Computed values

[r²SCAN] Cs3TeO4F (No. 140) (remark: doubtful: two programs disagree under PBEsol): mean bond length between the Te site and its 4 nearest neighbours = 1.826 Å
[r²SCAN] AgCu2AsTe3S (Cm): mean bond length between the Te site and its 4 nearest neighbours = 2.643 Å